Calculated properties

## CaGe2AsP [No. 10]
optB88-vdW results
remark: doubtful: it includes the strain energy of another functional's geometry
mixing enthalpy with respect to R-3m CaGe2P2 and R-3m CaGe2As2: 4.685 meV/atom